Computed values

interstitial H at the (113) twin boundary in C54 TiSi2, one solute atom per 0.72 nm², with a the shortest axis and c the longest
functional: PBEsol
remark: not checked against measurements
segregation energy at the most stable site, relative to an interstitial site in bulk TiSi2 (negative = favourable): -0.58 eV

interstitial B at the coincidence interface of C54 TiSi2(001) with two sheets of graphene, one solute atom per 0.59 nm², matched at 1:4 surface cells, rotated by 0.1°, graphene strained by -2.8% and -3.4%, with a the shortest axis and c the longest
functional: RPBE+D4
remark: not checked against measurements; an idealized interface, with no sites tried inside the graphene
segregation energy at the most stable site, relative to an interstitial site in bulk TiSi2 (negative = favourable): 0.09 eV

interstitial C at the metastable form of the coincidence interface of C54 TiSi2(001) with N-terminated wurtzite AlN(000-1), one solute atom per 0.79 nm², matched at 4:9 surface cells, rotated by 0.1°, AlN strained by 2.5% and 1.9%, with a the shortest axis and c the longest
functional: RPBE
remark: not checked against measurements; an idealized interface, with no sites tried inside the AlN; the clean interface may be only metastable
segregation energy at the most stable site, relative to an interstitial site in bulk TiSi2 (negative = favourable): -1.93 eV

interstitial F at the coincidence interface of C54 TiSi2(001) with Ru(0001), most stable interstitial site, one solute atom per 0.79 nm², matched at 1:3 surface cells, rotated by 29.9°, Ru strained by 2% and 1.4%, with a the shortest axis and c the longest
functional: r2SCAN
remark: not checked against measurements; an idealized interface, with no sites tried inside the Ru
segregation energy relative to an interstitial site in bulk TiSi2 (negative = favourable): -0.45 eV

interstitial B at the coincidence interface of C54 TiSi2(001) with Si-terminated 3C-SiC(111), most stable interstitial site, one solute atom per 0.59 nm², matched at 3:7 surface cells, rotated by 10.7°, SiC strained by 1.6% and 1%, with a the shortest axis and c the longest
functional: r2SCAN
remark: not checked against measurements; an idealized interface, with no sites tried inside the SiC
segregation energy relative to an interstitial site in bulk TiSi2 (negative = favourable): -0.30 eV

interstitial B at the coincidence interface of C54 TiSi2(001) with Ta-terminated WC-type TaN(0001), one solute atom per 1.38 nm², matched at 7:19 surface cells, rotated by 4.2°, TaN strained by -1.2% and -1.8%, with a the shortest axis and c the longest
functional: r2SCAN
remark: not checked against measurements; an idealized interface, with no sites tried inside the TaN; the host has moments that may be an artifact
segregation energy at the most stable site, relative to an interstitial site in bulk TiSi2 (negative = favourable): -1.02 eV

interstitial N at the metastable form of the coincidence interface of C54 TiSi2(001) with N-terminated TiN(111), one solute atom per 1.38 nm², matched at 7:19 surface cells, rotated by 4.2°, TiN strained by -3.1% and -3.6%, with a the shortest axis and c the longest
functional: RPBE
remark: not checked against measurements; an idealized interface, with no sites tried inside the TiN; the clean interface may be only metastable
segregation energy at the most stable site, relative to an interstitial site in bulk TiSi2 (negative = favourable): -1.59 eV